Simulation summary

Si, substitutional S (SSi), zero net charge
functional: DFT (PBEsol)
remark: rough, as its electronic state depends on the k-points; the force constants are rough; sensitive to a small gap between the defect's levels
S self-force constant along the softest principal axis: 4.3 eV/Å²
intermediate principal value of the onsite force-constant tensor Φ_ii of the sulfur atom: 4.3 eV/Å²
on-site IFC of S (stiffest axis): 6.8 eV/Å²